formula & space group & case & method & result \\
\hline
MgAlSbTe & Pmn21 & (100) surface & r2SCAN+rVV10 & surface energy σ 0.6 J/m^2 \\
Ni16GaSi31H & Cm & no spin & DFT-r2SCAN & atomic volume 13 Å^3/atom \\
Cu$_{11}$GaO$_{16}$RbSr$_3$ & #8 & - & DFT-HSE06 & calculated direct band gap 2.80 eV; crystal density 5.03 g/cm3; decomposition energy (negative if stable) 50 meV atom⁻¹ \\
LaNb$_3$O$_9$ & #12 & - & DFT-r2SCAN & E$_f$ -3.1 eV per atom \\
GeSi & #166 & (0001) face & DFT-r2SCAN & surface energy σ 1.1 J/m^2 \\
Co$_5$Ni$_7$Si$_{12}$Zn & #25 & - & DFT-r2SCAN & net magnetization 0.1 Bohr magnetons per atom \\
BF$_{24}$P$_7$Pt$_2$ & #160 & (11-20) face & r2SCAN+rVV10 & surface energy σ 0.1 J/m^2 \\
B20 CoSi & #198 & - & RPA on RPBE's orbitals, for r2SCAN+rVV10's lowest face & surface energy in the random phase approximation 2.16 J/m^2 \\